First-principles data

Crystal, Space group, Case, Method, Remark, Result
(110)-oriented Al2 As1 Bi1 surface, "I-42d, No. 122", -, RPBE, "on (110), C next to Bi, O to Al", "E_a(CO2(g) dissociative adsorption, RPBE) 0.872 eV; E_TS for CO2 dissociation in RPBE 0.87 eV; final-state energy E_FS for CO2 dissociation (adjacent fragments, RPBE) 0.53 eV"
LuNiGa2, Cmcm, (010) surface, RPBE, on (010), "E_a(CO2(g) dissociative adsorption, RPBE) 0.00 eV"